DFT results

| Compound | Symmetry | Theory | Polycrystalline longitudinal sound velocity [km/s] | vt (polycrystal) [km/s] | ΘD (elastic) [K] | experimental value |
|---|---|---|---|---|---|---|
| sodium fluoride | P6₃/mmc | r2SCAN, from the elastic constants | 5.83 | 3.39 | 484 | NaF (cubic, Fm-3m): transverse speed of sound = 3.33 km/s (single crystal, 298 K); NaF (phase not stated): Debye temperature = 492 K (limit as T approaches 0 K); NaF (rock salt, Fm-3m): longitudinal speed of sound = 5.66 km/s (polycrystal) |
| SrAgSF | P4/nmm | r2SCAN, from the elastic constants | 4.44 | 2.42 | 300 | - |
| lutetium oxyfluoride | F4̄3m | r2SCAN, from the elastic constants | 5.39 | 2.88 | 409 | - |